DFT results

We ran DFT-r2SCAN on the (100) facet of moly disilicide (MoSi$_{2}$) (space group I4/mmm) (C11b structure, 16.0 Å slab, with a stepped cut in a cell of 3.20 × 15.63 Å, for the outermost Mo atom) and found that its Bader effective charge Q is 0.10 e and its minimum Mo-Si distance is 2.507 Å.

When the (01-12) facet of aluminium nitride (AlN) (space group P6$_{3}$mc) (wurtzite, 18.3 Å thick slab, stepped cleavage in a 6.21 × 7.96 Å surface cell with a 67° cell angle, N atom 1.38 Å beneath the topmost atom of one of the two surfaces) is calculated with DFT-r2SCAN (remark: may depend on the slab's thickness), the Bader effective charge Q is -2.40 e and the minimum N-Al distance is 1.903 Å.

We ran DFT-r2SCAN on the (0001) facet of tungsten monocarbide (WC) (space group P-6m2) (WC-type structure, 17.0 Å slab, with a stepped cut in a cell of 5.82 × 5.82 Å at 60°, on one of the slab's two faces, for the C atom 0.02 Å below the outermost atom) and found that its Bader effective charge Q is -0.87 e and its closest C–C separation is 1.377 Å.

When the (100) facet of tungsten silicide (WSi$_{2}$) (space group I4/mmm) (structure type C11b, slab: 16.1 Å, cut: stepped, surface cell: 3.21 × 15.60 Å, site: Si, depth below topmost atom: 1.49 Å) is calculated with DFT-r2SCAN, the Bader effective charge Q is -0.05 e and the closest Si–Si separation is 2.548 Å.

When the (100) surface of RuAl (space group Pm-3m) (17.9 Å slab, cut between atomic planes 1.49 Å apart, with Ru outermost on one side and Al on the other, reconstructed in a cell of 4.22 × 4.22 Å, on the side cut with Ru outermost, for the Al atom 1.47 Å below the outermost atom) is calculated with DFT-r2SCAN (remark: r2SCAN probably overstates the clean faces' magnetism), the Bader effective charge Q is 2.02 e, the minimum Al-Ru distance is 2.459 Å and the magnetic moment on the atom is 0.02 μ_B.

We ran DFT-r2SCAN on the (111) facet of carbon (C) (space group Fd-3m) (slab thickness 18.5 Å, interlayer spacing at the cut 1.54 Å, reconstruction cell 2.52 Å × 4.36 Å, C at a depth of 0.71 Å from the outermost atom) and found that its Bader effective charge Q is 0.02 e, its closest C–C separation is 1.552 Å and its magnetic moment on the atom is 0.01 μ_B.

We ran DFT-r2SCAN on the (111) surface of TaC (space group Fm-3m) (15.5 Å slab, with a stepped cut in a cell of 6.31 × 6.31 Å at 60°, on one of the slab's two faces, for the Ta atom 1.18 Å below the outermost atom) and found that its Bader effective charge Q is 1.67 e and its minimum Ta-C distance is 2.076 Å.

We ran DFT-r2SCAN on the (311) facet of elemental silicon (Si) (space group Fd-3m) (18.0 Å thick slab, stepped cut, 7.69 × 13.33 Å surface cell, γ = 73°, Si atom 0.97 Å below the topmost atom on one of the two faces) and found that its Bader effective charge Q is -0.18 e and its closest Si–Si separation is 2.281 Å.

When the (111) facet of cadmium(II) telluride (CdTe) (space group F-43m) (18.9 Å thick slab, stepped cut, 9.27 × 9.27 Å surface cell, γ = 60°, Cd atom 2.11 Å below the topmost atom on one of the two faces) is calculated with DFT-r2SCAN (remark: may depend on the slab's thickness), the Bader effective charge Q is 0.58 e and the minimum Cd-Te distance is 2.787 Å.

When the (111) surface of NaCl (space group Fm-3m) (16.2 Å slab, with a stepped cut in a cell of 7.92 × 7.92 Å at 60°, on one of the slab's two faces, for the outermost Na atom) is calculated with DFT-r2SCAN (remark: may depend on the slab's thickness), the Bader effective charge Q is 0.88 e and the minimum Na-Cl distance is 2.583 Å.

We ran DFT-r2SCAN on the (311) facet of titanium(IV) carbide (TiC) (space group Fm-3m) (15.7 Å slab, cut between atomic planes 0.65 Å apart, with C outermost on one side and Ti on the other, reconstructed in a cell of 5.30 × 6.12 Å at 107°, on the side cut with C outermost, for the C atom 0.66 Å below the outermost atom) (remark: may depend on the slab's thickness; r2SCAN probably overstates the clean faces' magnetism) and found that its Bader effective charge Q is -0.95 e, its closest C–C separation is 1.37 Å and its magnetic moment on the atom is 0.00 μ_B.

When the (010) surface of HfSi2 (space group Cmcm) (C49 structure, axes c < a < b, 21.9 Å slab, with a stepped cut in a cell of 3.64 × 7.31 Å, on one of the slab's two faces, for the outermost Si atom) is calculated with DFT-r2SCAN, the QTAIM charge (lower of the 2 different values it takes) is -0.60 e, the Bader charge (higher of 2 distinct values) is -0.44 e, the shortest Si-Si distance (the lower of its 2 distinct values) is 2.29 Å and the shortest Si-Si distance (the higher of its 2 distinct values) is 2.311 Å.

We ran DFT-r2SCAN on the (111) facet of rhodium aluminide (RhAl) (space group Pm-3m) (15.5 Å slab model cleaved along a stepped path, 4.21 Å by 7.29 Å cell, Al atom 0.60 Å deeper than the atom nearest the vacuum) and found that its Bader effective charge Q is 1.62 e and its minimum Al-Rh distance is 2.508 Å.

We ran DFT-r2SCAN on the (110) facet of titanium(III) nitride (TiN) (space group Fm-3m) (16.5 Å slab model cleaved along a stepped path, 4.23 Å by 5.98 Å cell, Ti atom 0.19 Å deeper than the atom nearest the vacuum) (remark: r2SCAN probably overstates the clean faces' magnetism) and found that its Bader effective charge Q is 1.80 e and its minimum Ti-N distance is 1.913 Å.

We ran DFT-r2SCAN on the (310) surface of Ir (space group Fm-3m) (15.8 Å slab, with a stepped cut in a cell of 7.19 × 7.19 Å at 115°, for the Ir atom 1.09 Å below the outermost atom) and found that its Bader effective charge Q is -0.01 e and its closest Ir–Ir separation is 2.632 Å.

When the (211) facet of magnesium monoxide (MgO) (space group Fm-3m) (15.4 Å slab model cleaved along a stepped path, 5.93 Å by 7.27 Å cell, O atom 0.62 Å deeper than the atom nearest the vacuum) is calculated with DFT-r2SCAN, the Bader effective charge Q is -1.65 e and the minimum O-Mg distance is 1.893 Å.